{"compound": "SrLa₂TiO₆", "space_group": "No. 148", "system": "lattice parameters set to CaLa₂TiO₆ values", "method": "evGW0@r2SCAN", "calculated lowest direct band-gap energy E_dir [eV]": 6.130}
{"compound": "TiSiC₂", "space_group": "No. 115", "method": "PBEsol", "mean atomic volume [Å³/atom]": 11.6}
{"compound": "Na₃AsS₄", "space_group": "No. 217", "method": "r2SCAN", "mean atomic volume [Å³/atom]": 21.7}
{"compound": "Ra₂Fe₄AsP₃", "space_group": "No. 38", "method": "r2SCAN", "E_f [eV atom⁻¹]": -0.57}
{"compound": "Ba₂Sc₂Ag₂S₄TeSe", "space_group": "No. 38", "method": "LDA", "m_e* [m_e]": 0.92}
{"compound": "SrMgIn₂", "space_group": "No. 225", "method": "optPBE-vdW", "B_0 [GPa]": 32}
{"compound": "LaNi₂Ge₂", "space_group": "No. 139", "method": "PBEsol+DMFT", "max. long-lived d moment (PM state) [Bohr magnetons]": 0.096, "maximum short-time (τ = 0) d-shell moment [Bohr magnetons]": 0.999, "m*/m_band": 1.255}
{"compound": "AuZnGe", "space_group": "F-43m", "method": "HSE06", "mean atomic volume [Å³/atom]": 18.9}
{"compound": "Ga₇N₂P₅", "space_group": "No. 160", "method": "HISS", "calculated energy gap [eV]": 0.38}
{"compound": "YAP (YAlO₃)", "system": "at 9 GPa", "method": "HSE06", "calculated lowest direct band-gap energy E_dir [eV]": 7.428}
{"compound": "ScIn3GaN5", "space_group": "R3m", "method": "HISS", "calculated lowest direct band-gap energy E_dir [eV]": 2.176, "direction-averaged hole mass m_h (harmonic mean) [m_e]": 0.646, "arithmetic mean of the Voigt and Reuss shear moduli [GPa]": 66.38, "VRH-averaged elastic modulus E [GPa]": 175.7, "second-order elastic constant C11 [GPa]": 277.8, "second-order elastic constant C12 [GPa]": 118.4}
{"compound": "rock-salt CdO", "system": "biaxial ε_∥ = +1.6%, (001) plane", "method": "HSE06", "minimum optical phonon frequency ω_min at the Γ point (imaginary modes negative) [1/cm]": 203.3}
{"compound": "Au₄SnSiBi₄", "space_group": "No. 6", "system": "(001)-plane biaxial strain: +1.5%, cell clamped out of plane", "method": "HSE06", "density of states within about 0.2 eV of the Fermi energy [states/eV per atom]": 0.303, "strain-induced change in total energy [meV per atom]": 4.418, "⟨σ_∥⟩ (tension positive) [GPa]": 1.638}
{"compound": "ZnIn₂O₄", "space_group": "No. 63", "method": "HISS", "mean atomic volume [Å³/atom]": 11.5}
{"compound": "Mg4Rh3Cu", "space_group": "R-3m", "method": "optB88-vdW", "E_f [eV atom⁻¹]": -0.47}
{"compound": "2H-AgGaO₂", "method": "PBEsol", "maximum zone-centre phonon frequency ω_max of the modelled cell [1/cm]": 684.4}
{"compound": "ScPtPdZn", "space_group": "No. 119", "method": "PET-OMat-S (machine-learned potential)", "E_f [eV atom⁻¹]": -0.89}
{"compound": "Cd₂Hg₃Te₅", "space_group": "No. 119", "method": "SevenNet-l3i5 (machine-learned potential)", "arithmetic mean of the Voigt and Reuss shear moduli [GPa]": 11.98, "VRH-averaged elastic modulus E [GPa]": 32.17, "second-order elastic constant C11 [GPa]": 53.80, "second-order elastic constant C12 [GPa]": 18.80, "second-order elastic constant C13 [GPa]": 29.48, "second-order elastic constant C33 [GPa]": 42.78}
{"compound": "MgNiO2", "space_group": "P4/mmm", "method": "OFR2", "remark": "doubtful: it includes the strain energy of another functional's geometry", "E_f [eV atom⁻¹]": -1.80}
{"compound": "W₃V", "space_group": "No. 225", "method": "PET-OMat-S (machine-learned potential)", "mean atomic volume [Å³/atom]": 15.5}
{"compound": "Ge7Si3", "space_group": "R3m", "method": "r2SCAN", "minimum optical phonon frequency ω_min at the Γ point (imaginary modes negative) [1/cm]": 55.05}
{"compound": "Ti₃VC₂As₂", "space_group": "No. 156", "method": "PET-OMAD-S (machine-learned potential)", "B_0 [GPa]": 175}
{"compound": "Fr₂GeCl₄", "space_group": "No. 139", "method": "PBEsol", "remark": "doubtful: two programs disagree under PBEsol", "average ε_∞": 4.336, "direction-averaged n(0)": 2.082}
{"compound": "Nb₄V₂CN₅", "space_group": "No. 156", "method": "r2SCAN", "a [Å]": 2.932, "c-axis lattice parameter [Å]": 16.22, "D_calc [g/cm³]": 7.639, "average nearest-neighbor distance ⟨d_NN⟩ [Å]": 2.142}
{"compound": "Au₂AgSn", "space_group": "No. 123", "method": "MACE-MPA-0 (machine-learned potential)", "B_0 [GPa]": 83}
{"compound": "NaLuS₂", "space_group": "No. 166", "system": "biaxial ε_∥ = -3%, (0001) plane", "method": "AM05", "strain-induced change in total energy [meV per atom]": 16.18, "⟨σ_∥⟩ (tension positive) [GPa]": -4.134}
{"compound": "BaZnO2", "space_group": "P3121", "method": "LDA", "average ε_∞": 4.230, "direction-averaged n(0)": 2.057, "birefringence n_∥ − n_⊥ relative to the optic axis": 0.014}
{"compound": "Zr₂Te₃SeCl₄", "space_group": "No. 8", "system": "+4.5% [100]/[010] shear strain", "method": "r2SCAN0", "calculated lowest direct band-gap energy E_dir [eV]": 2.421, "strain-induced change in total energy [meV per atom]": 4.910, "σ_shear [GPa]": 1.159}
{"compound": "InAl₃N₂As₂", "space_group": "No. 8", "method": "r2SCAN+D3(BJ)", "E_f [eV atom⁻¹]": -0.47}
{"compound": "titanite-type CaGe₂O₅", "space_group": "No. 15", "method": "HSE06+BSE", "589 nm refractive index with excitonic contributions included": 1.905}
{"compound": "Rb₂SrCdCl₆", "space_group": "No. 225", "system": "lattice parameters set to Cs₂SrCdCl₆ values", "method": "r2SCAN", "minimum optical phonon frequency ω_min at the Γ point (imaginary modes negative) [1/cm]": -52.73, "average ε_∞": 2.586, "direction-averaged n(0)": 1.608, "birefringence n_∥ − n_⊥ relative to the optic axis": 0.000}
{"compound": "Pb4SSe2Te", "space_group": "P4/mmm", "system": "+1% biaxial strain in the (001) plane", "method": "AM05", "strain-induced change in total energy [meV per atom]": 2.219, "⟨σ_∥⟩ (tension positive) [GPa]": 1.248}